First-principles data

Q: What does r²SCAN+rVV10 give for SiO2–P2O5–K2O glass (71 mol% SiO2, 19.4 mol% P2O5, 9.7 mol% K2O) (remark: a learned potential made the glass; the cells have voids; this method failed its lab check; its conductivities tend to be low)?
A: The vibrational thermal conductivity at 600 K in the Allen–Feldman model is 0.767 W/(m K).

Q: What does r²SCAN+rVV10 give for SiO2–Al2O3 glass (88.9 mol% SiO2, 11.1 mol% Al2O3) (remark: a learned potential made the glass; this method failed its lab check; its conductivities tend to be low)?
A: The vibrational thermal conductivity at 100 K in the Allen–Feldman model is 0.463 W/(m K), the vibrational thermal conductivity at 150 K in the Allen–Feldman model is 0.651 W/(m K), the vibrational thermal conductivity at 200 K in the Allen–Feldman model is 0.782 W/(m K), the vibrational thermal conductivity at 250 K in the Allen–Feldman model is 0.878 W/(m K), the vibrational thermal conductivity at 400 K in the Allen–Feldman model is 1.05 W/(m K) and the vibrational thermal conductivity at 500 K in the Allen–Feldman model is 1.11 W/(m K).

Q: What does r²SCAN+rVV10 give for amorphous La55Si45 oxide (remark: a learned potential made the glass; this method failed its lab check; its conductivities tend to be low)?
A: The vibrational thermal conductivity at 100 K in the Allen–Feldman model is 0.355 W/(m K), the vibrational thermal conductivity at 150 K in the Allen–Feldman model is 0.460 W/(m K), the vibrational thermal conductivity at 200 K in the Allen–Feldman model is 0.531 W/(m K), the vibrational thermal conductivity at 250 K in the Allen–Feldman model is 0.580 W/(m K), the vibrational thermal conductivity at 400 K in the Allen–Feldman model is 0.662 W/(m K) and the vibrational thermal conductivity at 500 K in the Allen–Feldman model is 0.690 W/(m K).

Q: What does r²SCAN+rVV10 give for amorphous As32Si25Te43 (remark: a learned potential made the glass; this method failed its lab check; its conductivities tend to be low)?
A: The vibrational thermal conductivity at 100 K in the Allen–Feldman model is 0.117 W/(m K), the vibrational thermal conductivity at 150 K in the Allen–Feldman model is 0.123 W/(m K), the vibrational thermal conductivity at 200 K in the Allen–Feldman model is 0.126 W/(m K), the vibrational thermal conductivity at 250 K in the Allen–Feldman model is 0.127 W/(m K), the vibrational thermal conductivity at 400 K in the Allen–Feldman model is 0.129 W/(m K) and the vibrational thermal conductivity at 500 K in the Allen–Feldman model is 0.130 W/(m K).

Q: What does r²SCAN+rVV10 give for Ta2O5–Lu2O3–Al2O3 glass (54 mol% Ta2O5, 35 mol% Lu2O3, 11 mol% Al2O3) (remark: a learned potential made the glass; this method failed its lab check; its conductivities tend to be low)?
A: The vibrational thermal conductivity at 600 K in the Allen–Feldman model is 0.841 W/(m K).

Q: What does r²SCAN+rVV10 give for Si0.64Ca0.23Zr0.13O0.81N0.64 glass (remark: a learned potential made the glass; this method failed its lab check; its conductivities tend to be low)?
A: The vibrational thermal conductivity at 600 K in the Allen–Feldman model is 1.08 W/(m K).

Task: estimate the r²SCAN+rVV10 result for Al2O3–SrO glass (53.8 mol% Al2O3, 46.2 mol% SrO) (remark: a learned potential made the glass; this method failed its lab check; its conductivities tend to be low).
Answer: vibrational thermal conductivity at 600 K in the Allen–Feldman model 1.08 W/(m K)

Task: estimate the r²SCAN+rVV10 result for an amorphous solid of 69.1% In2O3, 14.1% SnO2, 16.7% ZnO by moles (remark: a learned potential made the glass; this method failed its lab check; its conductivities tend to be low).
Answer: vibrational thermal conductivity at 600 K in the Allen–Feldman model 0.903 W/(m K)

Task: estimate the r²SCAN+rVV10 result for Al0.39Si0.31Hf0.21Zr0.09O0.72N0.72 glass (remark: a learned potential made the glass; this method failed its lab check; its conductivities tend to be low).
Answer: vibrational thermal conductivity at 100 K in the Allen–Feldman model 0.366 W/(m K), vibrational thermal conductivity at 150 K in the Allen–Feldman model 0.557 W/(m K), vibrational thermal conductivity at 200 K in the Allen–Feldman model 0.707 W/(m K), vibrational thermal conductivity at 250 K in the Allen–Feldman model 0.821 W/(m K), vibrational thermal conductivity at 400 K in the Allen–Feldman model 1.02 W/(m K) and vibrational thermal conductivity at 500 K in the Allen–Feldman model 1.09 W/(m K)

Q: What does r²SCAN+rVV10 give for HfO2–Al2O3–La2O3–TiO2 glass (60.4 mol% HfO2, 15.7 mol% Al2O3, 10.1 mol% La2O3, 13.8 mol% TiO2) (remark: a learned potential made the glass; this method failed its lab check; its conductivities tend to be low)?
A: The vibrational thermal conductivity at 600 K in the Allen–Feldman model is 0.940 W/(m K).

Q: What does r²SCAN+rVV10 give for Ge40Te43S17 glass (at.%) (remark: a learned potential made the glass; this method failed its lab check; its conductivities tend to be low)?
A: The vibrational thermal conductivity at 600 K in the Allen–Feldman model is 0.150 W/(m K).

Q: What does r²SCAN+rVV10 give for amorphous Ge50Si11Sb9S30 (remark: a learned potential made the glass; this method failed its lab check; its conductivities tend to be low)?
A: The vibrational thermal conductivity at 600 K in the Allen–Feldman model is 0.242 W/(m K).

Task: estimate the r²SCAN+rVV10 result for Ga2O3–SnO2–In2O3–WO3 glass (32.6 mol% Ga2O3, 39.4 mol% SnO2, 18.9 mol% In2O3, 9.1 mol% WO3) (remark: a learned potential made the glass; this method failed its lab check; its conductivities tend to be low).
Answer: vibrational thermal conductivity at 100 K in the Allen–Feldman model 0.426 W/(m K), vibrational thermal conductivity at 150 K in the Allen–Feldman model 0.564 W/(m K), vibrational thermal conductivity at 200 K in the Allen–Feldman model 0.659 W/(m K), vibrational thermal conductivity at 250 K in the Allen–Feldman model 0.725 W/(m K), vibrational thermal conductivity at 400 K in the Allen–Feldman model 0.831 W/(m K) and vibrational thermal conductivity at 500 K in the Allen–Feldman model 0.863 W/(m K)

Q: What does r²SCAN+rVV10 give for amorphous In78Al13Mg9 oxide (remark: a learned potential made the glass; this method failed its lab check; its conductivities tend to be low)?
A: The vibrational thermal conductivity at 100 K in the Allen–Feldman model is 0.412 W/(m K), the vibrational thermal conductivity at 150 K in the Allen–Feldman model is 0.548 W/(m K), the vibrational thermal conductivity at 200 K in the Allen–Feldman model is 0.644 W/(m K), the vibrational thermal conductivity at 250 K in the Allen–Feldman model is 0.710 W/(m K), the vibrational thermal conductivity at 400 K in the Allen–Feldman model is 0.811 W/(m K) and the vibrational thermal conductivity at 500 K in the Allen–Feldman model is 0.840 W/(m K).

Task: estimate the r²SCAN+rVV10 result for Si93O7 glass (at.%, 2.329 g/cc) (remark: a learned potential made the glass; this method failed its lab check; its conductivities tend to be low).
Answer: vibrational thermal conductivity at 600 K in the Allen–Feldman model 0.806 W/(m K)

Q: What does r²SCAN+rVV10 give for amorphous Zn73Al27 oxide (remark: a learned potential made the glass; this method failed its lab check; its conductivities tend to be low)?
A: The vibrational thermal conductivity at 600 K in the Allen–Feldman model is 0.852 W/(m K).

Task: estimate the r²SCAN+rVV10 result for As18Sb24Se58 glass (at.%) (remark: a learned potential made the glass; this method failed its lab check; its conductivities tend to be low).
Answer: vibrational thermal conductivity at 600 K in the Allen–Feldman model 0.159 W/(m K)

Q: What does r²SCAN+rVV10 give for amorphous Sb32Ge5Se63 (remark: a learned potential made the glass; this method failed its lab check; its conductivities tend to be low)?
A: The vibrational thermal conductivity at 600 K in the Allen–Feldman model is 0.168 W/(m K).

Task: estimate the r²SCAN+rVV10 result for Si0.82Al0.1Ba0.08O0.43N0.96 glass (remark: a learned potential made the glass; this method failed its lab check; its conductivities tend to be low).
Answer: vibrational thermal conductivity at 100 K in the Allen–Feldman model 0.397 W/(m K), vibrational thermal conductivity at 150 K in the Allen–Feldman model 0.640 W/(m K), vibrational thermal conductivity at 200 K in the Allen–Feldman model 0.827 W/(m K), vibrational thermal conductivity at 250 K in the Allen–Feldman model 0.968 W/(m K), vibrational thermal conductivity at 400 K in the Allen–Feldman model 1.22 W/(m K) and vibrational thermal conductivity at 500 K in the Allen–Feldman model 1.30 W/(m K)

Task: estimate the r²SCAN+rVV10 result for amorphous Al57Zn37Si6 oxide (remark: a learned potential made the glass; this method failed its lab check; its conductivities tend to be low).
Answer: vibrational thermal conductivity at 100 K in the Allen–Feldman model 0.444 W/(m K), vibrational thermal conductivity at 150 K in the Allen–Feldman model 0.643 W/(m K), vibrational thermal conductivity at 200 K in the Allen–Feldman model 0.791 W/(m K), vibrational thermal conductivity at 250 K in the Allen–Feldman model 0.898 W/(m K), vibrational thermal conductivity at 400 K in the Allen–Feldman model 1.08 W/(m K) and vibrational thermal conductivity at 500 K in the Allen–Feldman model 1.13 W/(m K)

Task: estimate the r²SCAN+rVV10 result for amorphous In61Si21Ga11W7 oxide (remark: a learned potential made the glass; this method failed its lab check; its conductivities tend to be low).
Answer: vibrational thermal conductivity at 100 K in the Allen–Feldman model 0.393 W/(m K), vibrational thermal conductivity at 150 K in the Allen–Feldman model 0.509 W/(m K), vibrational thermal conductivity at 200 K in the Allen–Feldman model 0.586 W/(m K), vibrational thermal conductivity at 250 K in the Allen–Feldman model 0.640 W/(m K), vibrational thermal conductivity at 400 K in the Allen–Feldman model 0.725 W/(m K) and vibrational thermal conductivity at 500 K in the Allen–Feldman model 0.752 W/(m K)

Task: estimate the r²SCAN+rVV10 result for amorphous In15Se66S19 (remark: a learned potential made the glass; this method failed its lab check; its conductivities tend to be low).
Answer: vibrational thermal conductivity at 600 K in the Allen–Feldman model 0.147 W/(m K)

Q: What does r²SCAN+rVV10 give for amorphous P8Se92 (remark: a learned potential made the glass; this method failed its lab check; its conductivities tend to be low)?
A: The vibrational thermal conductivity at 100 K in the Allen–Feldman model is 0.123 W/(m K), the vibrational thermal conductivity at 150 K in the Allen–Feldman model is 0.128 W/(m K), the vibrational thermal conductivity at 200 K in the Allen–Feldman model is 0.130 W/(m K), the vibrational thermal conductivity at 250 K in the Allen–Feldman model is 0.131 W/(m K), the vibrational thermal conductivity at 400 K in the Allen–Feldman model is 0.133 W/(m K) and the vibrational thermal conductivity at 500 K in the Allen–Feldman model is 0.133 W/(m K).

Q: What does r²SCAN+rVV10 give for In2O3–Ga2O3–SnO2–ZnO glass (23.4 mol% In2O3, 18.4 mol% Ga2O3, 31.2 mol% SnO2, 27 mol% ZnO) (remark: a learned potential made the glass; this method failed its lab check; its conductivities tend to be low)?
A: The vibrational thermal conductivity at 600 K in the Allen–Feldman model is 0.894 W/(m K).